Simulation summary

Compound; Case; Functional; Remark; Electron barrier with polarization pointing away from the electrode minus that with it pointing toward the electrode [eV]
shorted FeCAP made of (111)-oriented Pca21 Hf₀.₅Zr₀.₅O₂ and Ru(0001) electrodes; 6 cation planes thick, ordered alloy, hcp Ru strained to fit the film, abrupt single-domain model, polarization counted from cubic fluorite, with Sn in place of all the outermost cations at its top interface, at the top electrode; PBEsol with a finer k-mesh on r²SCAN+rVV10 geometries; "the same calculation in r2SCAN+rVV10 missed its lab check; includes any change in the interface's bonding"; 0.29
a shorted capacitor of polar (Pca21) ZrO2 (111) between Ru(0001) electrodes; 6 cation planes thick, hcp Ru strained to fit the film, abrupt single-domain model, polarization counted from cubic fluorite, with 1/2 N added for each outermost cation at its top interface, at the bottom electrode; TASK on r²SCAN+rVV10 geometries; "the same calculation in r2SCAN+rVV10 missed its lab check; includes any change in the interface's bonding"; -0.21